{"compound": "P21/c-phase Hf₀.₅Zr₀.₅O₂ with 12.5% of cation sites Gd, 6.25% of cation sites Ge and 3.12% of O sites vacant to compensate charge", "system": "no applied stress, one SQS realization with cell contents Hf₁₃Zr₁₃Gd₄Ge₂O₆₂", "method": "HSE06", "remark": "not checked against measurements", "shortest lattice parameter of the pseudocubic cell [Å]": 5.180, "intermediate-length cell edge in the pseudocubic setting [Å]": 5.200, "largest of the three pseudocubic cell lengths [Å]": 5.346}
{"compound": "tetragonal (P42/nmc) Hf0.75Zr0.25O2 with uncompensated vacancies on 6.25% of the O sites", "system": "stress-free, one quasi-random Hf24Zr8O60 cell", "method": "r2SCAN", "remark": "not checked against measurements; the tetragonal cell is distorted, and is tetragonal only on average", "shortest lattice parameter of the pseudocubic cell [Å]": 5.065, "intermediate-length cell edge in the pseudocubic setting [Å]": 5.072, "largest of the three pseudocubic cell lengths [Å]": 5.181}
{"compound": "tetragonal Hf₀.₅Zr₀.₅O₂ (P42/nmc) whose cation sites are 6.25% Gd and 6.25% Sc and whose O sites are 3.12% vacant for charge compensation", "system": "no applied stress, one SQS realization with cell contents Hf₁₄Zr₁₄Gd₂Sc₂O₆₂", "method": "r2SCAN+rVV10", "remark": "not checked against measurements", "shortest lattice parameter of the pseudocubic cell [Å]": 5.091, "intermediate-length cell edge in the pseudocubic setting [Å]": 5.091, "largest of the three pseudocubic cell lengths [Å]": 5.152}
{"compound": "P42/nmc tetragonal Hf₀.₅Zr₀.₅O₂, Ba on 6.25% of cation sites, compensating O vacancies on 3.12% of O sites", "system": "polar-phase (001) in-plane lattice, ε∥ = +2%, this phase in its lowest-energy epitaxial orientation, single quasirandom Hf₁₅Zr₁₅Ba₂O₆₂ supercell", "method": "r2SCAN", "remark": "not checked against measurements; the tetragonal cell is distorted, and is tetragonal only on average", "shortest lattice parameter of the pseudocubic cell [Å]": 5.084, "intermediate-length cell edge in the pseudocubic setting [Å]": 5.152, "largest of the three pseudocubic cell lengths [Å]": 5.419}
{"compound": "P42/nmc tetragonal HfO₂, La on 6.25% of cation sites, compensating O vacancies on 1.56% of O sites", "system": "polar-phase (001) in-plane lattice, ε∥ = -2%, this phase in its lowest-energy epitaxial orientation, single quasirandom Hf₃₀La₂O₆₃ supercell", "method": "LDA", "remark": "not checked against measurements; the tetragonal cell is distorted, and is tetragonal only on average", "shortest lattice parameter of the pseudocubic cell [Å]": 4.903, "intermediate-length cell edge in the pseudocubic setting [Å]": 5.107, "largest of the three pseudocubic cell lengths [Å]": 5.169}
{"compound": "monoclinic Hf₀.₅Zr₀.₅O₂, space group P21/c, with Ti substituted on 6.25% of the cation sublattice", "system": "polar-phase (001) in-plane lattice, ε∥ = +3%, this phase in its lowest-energy epitaxial orientation, single quasirandom Hf₁₅Zr₁₅Ti₂O₆₄ supercell", "method": "r2SCAN+rVV10", "remark": "not checked against measurements", "shortest lattice parameter of the pseudocubic cell [Å]": 5.076, "intermediate-length cell edge in the pseudocubic setting [Å]": 5.169, "largest of the three pseudocubic cell lengths [Å]": 5.400}
{"compound": "polar orthorhombic (Pca21) HfO2 with uncompensated vacancies on 1.56% of the O sites", "system": "clamped to the polar phase's (001) plane at -2% biaxial strain, in its own lowest orientation, Hf32O63 cell", "method": "LDA", "remark": "not checked against measurements", "shortest lattice parameter of the pseudocubic cell [Å]": 4.877, "intermediate-length cell edge in the pseudocubic setting [Å]": 5.078, "largest of the three pseudocubic cell lengths [Å]": 5.195}
{"compound": "Hf₀.₅Zr₀.₅O₂:Be (3.12 cat%) in the monoclinic P21/c phase with compensating V_O on 1.56% of sites", "system": "polar-phase (001) in-plane lattice, ε∥ = 0%, this phase in its lowest-energy epitaxial orientation, single quasirandom Zr₁₆Hf₁₅BeO₆₃ supercell", "method": "r2SCAN+rVV10", "remark": "not checked against measurements", "shortest lattice parameter of the pseudocubic cell [Å]": 5.038, "intermediate-length cell edge in the pseudocubic setting [Å]": 5.244, "largest of the three pseudocubic cell lengths [Å]": 5.266}
{"compound": "antipolar orthorhombic Pbca ZrO₂", "system": "coherent with the (001) plane of the polar phase at -3% biaxial strain, in its own most stable orientation", "method": "r2SCAN", "remark": "not checked against measurements", "shortest lattice parameter of the pseudocubic cell [Å]": 4.920, "intermediate-length cell edge in the pseudocubic setting [Å]": 5.127, "largest of the three pseudocubic cell lengths [Å]": 5.312}
{"compound": "antipolar Pbca Hf₀.₅Zr₀.₅O₂ co-doped with 12.5% Y and 6.25% Ti on the cation sublattice and charge-compensated by 3.12% vacancies on the O sublattice", "system": "no applied stress, one SQS realization with cell contents Hf₁₃Zr₁₃Y₄Ti₂O₆₂", "method": "PBEsol", "remark": "not checked against measurements", "shortest lattice parameter of the pseudocubic cell [Å]": 5.043, "intermediate-length cell edge in the pseudocubic setting [Å]": 5.104, "largest of the three pseudocubic cell lengths [Å]": 5.235}
{"compound": "polar orthorhombic ZrO₂ (space group 29) with cation-site Sr at 3.12% and compensating O vacancies on 1.56% of the O sublattice", "system": "polar-phase (001) in-plane lattice, ε∥ = +3%, this phase in its lowest-energy epitaxial orientation, single quasirandom Zr₃₁SrO₆₃ supercell", "method": "r2SCAN", "remark": "not checked against measurements", "shortest lattice parameter of the pseudocubic cell [Å]": 4.998, "intermediate-length cell edge in the pseudocubic setting [Å]": 5.230, "largest of the three pseudocubic cell lengths [Å]": 5.456}
{"compound": "monoclinic (P21/c) HfO2 with Sn on 3.12% of the cation sites and uncompensated vacancies on 3.12% of the O sites", "system": "stress-free, one quasi-random Hf31SnO62 cell", "method": "PBEsol", "remark": "not checked against measurements", "shortest lattice parameter of the pseudocubic cell [Å]": 5.095, "intermediate-length cell edge in the pseudocubic setting [Å]": 5.160, "largest of the three pseudocubic cell lengths [Å]": 5.289}
{"compound": "ZrO₂:Gd (6.25 cat%) in the monoclinic P21/c phase with compensating V_O on 1.56% of sites", "system": "polar-phase (001) in-plane lattice, ε∥ = -3%, this phase in its lowest-energy epitaxial orientation, single quasirandom Zr₃₀Gd₂O₆₃ supercell", "method": "PBEsol", "remark": "not checked against measurements; the monoclinic phase is strongly distorted", "shortest lattice parameter of the pseudocubic cell [Å]": 4.924, "intermediate-length cell edge in the pseudocubic setting [Å]": 5.104, "largest of the three pseudocubic cell lengths [Å]": 5.475}
{"compound": "P42/nmc tetragonal Hf₀.₅Zr₀.₅O₂, Gd on 6.25% of cation sites, compensating O vacancies on 1.56% of O sites", "system": "no applied stress, one SQS realization with cell contents Hf₁₅Zr₁₅Gd₂O₆₃", "method": "HSE06", "remark": "not checked against measurements; the tetragonal cell is distorted, and is tetragonal only on average", "shortest lattice parameter of the pseudocubic cell [Å]": 5.103, "intermediate-length cell edge in the pseudocubic setting [Å]": 5.109, "largest of the three pseudocubic cell lengths [Å]": 5.186}
{"compound": "P42/nmc tetragonal ZrO₂, Gd on 12.5% of cation sites, compensating O vacancies on 3.12% of O sites", "system": "polar-phase (111) in-plane lattice, ε∥ = -2%, this phase in its lowest-energy epitaxial orientation, single quasirandom Zr₂₈Gd₄O₆₂ supercell", "method": "PBEsol", "remark": "not checked against measurements; the tetragonal cell is distorted, and is tetragonal only on average", "shortest lattice parameter of the pseudocubic cell [Å]": 5.112, "intermediate-length cell edge in the pseudocubic setting [Å]": 5.126, "largest of the three pseudocubic cell lengths [Å]": 5.129}
{"compound": "monoclinic HfO₂, space group P21/c, with Si substituted on 3.12% of the cation sublattice", "system": "no applied stress, one SQS realization with cell contents Hf₃₁SiO₆₄", "method": "r2SCAN+rVV10", "remark": "not checked against measurements", "shortest lattice parameter of the pseudocubic cell [Å]": 5.084, "intermediate-length cell edge in the pseudocubic setting [Å]": 5.147, "largest of the three pseudocubic cell lengths [Å]": 5.291}
{"compound": "P42/nmc tetragonal ZrO₂, Lu on 6.25% of cation sites, compensating O vacancies on 1.56% of O sites", "system": "polar-phase (111) in-plane lattice, ε∥ = +2%, this phase in its lowest-energy epitaxial orientation, single quasirandom Zr₃₀Lu₂O₆₃ supercell", "method": "r2SCAN", "remark": "not checked against measurements; the tetragonal cell is distorted, and is tetragonal only on average", "shortest lattice parameter of the pseudocubic cell [Å]": 5.136, "intermediate-length cell edge in the pseudocubic setting [Å]": 5.142, "largest of the three pseudocubic cell lengths [Å]": 5.261}
{"compound": "monoclinic (P21/c) ZrO2 with Ca on 6.25% of the cation sites and compensating vacancies on 3.12% of the O sites", "system": "stress-free, one quasi-random Zr30Ca2O62 cell", "method": "HSE06", "remark": "not checked against measurements", "shortest lattice parameter of the pseudocubic cell [Å]": 5.173, "intermediate-length cell edge in the pseudocubic setting [Å]": 5.185, "largest of the three pseudocubic cell lengths [Å]": 5.340}
{"compound": "polar orthorhombic (Pca21) ZrO2 with Y on 6.25% of the cation sites and compensating vacancies on 1.56% of the O sites", "system": "clamped to the polar phase's (001) plane at -2% biaxial strain, in its own lowest orientation, one quasi-random Zr30Y2O63 cell", "method": "LDA", "remark": "not checked against measurements", "shortest lattice parameter of the pseudocubic cell [Å]": 4.931, "intermediate-length cell edge in the pseudocubic setting [Å]": 5.116, "largest of the three pseudocubic cell lengths [Å]": 5.247}
{"compound": "Sn-doped non-polar orthorhombic HfO₂ (Pbcn), Sn on 3.12% of cation sites, 1.56% of O sites vacant and uncompensated", "system": "no applied stress, one SQS realization with cell contents Hf₃₁SnO₆₃", "method": "PBEsol", "remark": "not checked against measurements", "shortest lattice parameter of the pseudocubic cell [Å]": 4.907, "intermediate-length cell edge in the pseudocubic setting [Å]": 5.199, "largest of the three pseudocubic cell lengths [Å]": 5.708}
{"compound": "antipolar Pbca-HfO₂ with 3.12% of the host cations replaced by strontium and 1.56% of the oxygen sites left vacant to compensate", "system": "polar-phase (111) in-plane lattice, ε∥ = +2%, this phase in its lowest-energy epitaxial orientation, single quasirandom Hf₃₁SrO₆₃ supercell", "method": "PBEsol", "remark": "not checked against measurements", "shortest lattice parameter of the pseudocubic cell [Å]": 5.060, "intermediate-length cell edge in the pseudocubic setting [Å]": 5.106, "largest of the three pseudocubic cell lengths [Å]": 5.278}
{"compound": "Ti-doped tetragonal ZrO₂ (P42/nmc) with 6.25% of the cation sites substituted", "system": "polar-phase (111) in-plane lattice, ε∥ = -3%, this phase in its lowest-energy epitaxial orientation, single quasirandom Zr₃₀Ti₂O₆₄ supercell", "method": "r2SCAN+rVV10", "remark": "not checked against measurements; the tetragonal cell is distorted, and is tetragonal only on average", "shortest lattice parameter of the pseudocubic cell [Å]": 5.085, "intermediate-length cell edge in the pseudocubic setting [Å]": 5.093, "largest of the three pseudocubic cell lengths [Å]": 5.296}
{"compound": "Pca2₁ HfO₂ with 6.25% Ti on the cation sites", "system": "polar-phase (001) in-plane lattice, ε∥ = +3%, this phase in its lowest-energy epitaxial orientation, single quasirandom Hf₃₀Ti₂O₆₄ supercell", "method": "PBEsol", "remark": "not checked against measurements", "shortest lattice parameter of the pseudocubic cell [Å]": 4.924, "intermediate-length cell edge in the pseudocubic setting [Å]": 5.148, "largest of the three pseudocubic cell lengths [Å]": 5.375}
{"compound": "non-polar orthorhombic (Pbcn) HfO2 with Mn on 3.12% of the cation sites and compensating vacancies on 1.56% of the O sites", "system": "stress-free, one quasi-random Hf31MnO63 cell", "method": "PBEsol", "remark": "not checked against measurements", "shortest lattice parameter of the pseudocubic cell [Å]": 4.907, "intermediate-length cell edge in the pseudocubic setting [Å]": 5.203, "largest of the three pseudocubic cell lengths [Å]": 5.705}
{"compound": "P42/nmc tetragonal Hf₀.₅Zr₀.₅O₂, Ga on 6.25% of cation sites, compensating O vacancies on 1.56% of O sites", "system": "polar-phase (111) in-plane lattice, ε∥ = +3%, this phase in its lowest-energy epitaxial orientation, single quasirandom Hf₁₅Zr₁₅Ga₂O₆₃ supercell", "method": "PBEsol", "remark": "not checked against measurements; the tetragonal cell is distorted, and is tetragonal only on average", "shortest lattice parameter of the pseudocubic cell [Å]": 5.091, "intermediate-length cell edge in the pseudocubic setting [Å]": 5.104, "largest of the three pseudocubic cell lengths [Å]": 5.234}
{"compound": "P21/c monoclinic Hf₀.₅Zr₀.₅O₂ with cation-site Al (3.12%) and anion-site F (1.56%)", "system": "no applied stress, one SQS realization with cell contents Zr₁₆Hf₁₅AlO₆₃F", "method": "LDA", "remark": "not checked against measurements", "shortest lattice parameter of the pseudocubic cell [Å]": 5.062, "intermediate-length cell edge in the pseudocubic setting [Å]": 5.143, "largest of the three pseudocubic cell lengths [Å]": 5.237}
{"compound": "ZrO₂:Y,Nb (3.12 and 3.12 cat%, respectively) in the monoclinic P21/c phase", "system": "no applied stress, one SQS realization with cell contents Zr₃₀YNbO₆₄", "method": "r2SCAN+rVV10", "remark": "not checked against measurements", "shortest lattice parameter of the pseudocubic cell [Å]": 5.130, "intermediate-length cell edge in the pseudocubic setting [Å]": 5.236, "largest of the three pseudocubic cell lengths [Å]": 5.288}
{"compound": "P42/nmc tetragonal Hf₀.₅Zr₀.₅O₂, Ga on 6.25% of cation sites, compensating O vacancies on 1.56% of O sites", "system": "no applied stress, one SQS realization with cell contents Hf₁₅Zr₁₅Ga₂O₆₃", "method": "LDA", "remark": "not checked against measurements", "shortest lattice parameter of the pseudocubic cell [Å]": 5.008, "intermediate-length cell edge in the pseudocubic setting [Å]": 5.011, "largest of the three pseudocubic cell lengths [Å]": 5.095}
{"compound": "monoclinic (P21/c) HfO2 with Ba on 6.25% of the cation sites and Mo on 6.25% of the cation sites", "system": "stress-free, one quasi-random Hf28Ba2Mo2O64 cell", "method": "PBEsol", "remark": "not checked against measurements", "shortest lattice parameter of the pseudocubic cell [Å]": 5.167, "intermediate-length cell edge in the pseudocubic setting [Å]": 5.176, "largest of the three pseudocubic cell lengths [Å]": 5.377}
{"compound": "monoclinic HfO₂, space group P21/c, with Ti substituted on 3.12% of the cation sublattice", "system": "no applied stress, one SQS realization with cell contents Hf₃₁TiO₆₄", "method": "r2SCAN+rVV10", "remark": "not checked against measurements", "shortest lattice parameter of the pseudocubic cell [Å]": 5.081, "intermediate-length cell edge in the pseudocubic setting [Å]": 5.175, "largest of the three pseudocubic cell lengths [Å]": 5.256}
{"compound": "antipolar Pbca-HfO₂ with 3.12% of the host cations replaced by magnesium and 1.56% of the oxygen sites left vacant to compensate", "system": "polar-phase (111) in-plane lattice, ε∥ = -1%, this phase in its lowest-energy epitaxial orientation, single quasirandom Hf₃₁MgO₆₃ supercell", "method": "r2SCAN", "remark": "not checked against measurements", "shortest lattice parameter of the pseudocubic cell [Å]": 4.996, "intermediate-length cell edge in the pseudocubic setting [Å]": 5.054, "largest of the three pseudocubic cell lengths [Å]": 5.215}
{"compound": "P21/c monoclinic ZrO₂ with cation-site Y (6.25%) and anion-site F (3.12%)", "system": "no applied stress, one SQS realization with cell contents Zr₃₀Y₂O₆₂F₂", "method": "r2SCAN+rVV10", "remark": "not checked against measurements", "shortest lattice parameter of the pseudocubic cell [Å]": 5.159, "intermediate-length cell edge in the pseudocubic setting [Å]": 5.232, "largest of the three pseudocubic cell lengths [Å]": 5.325}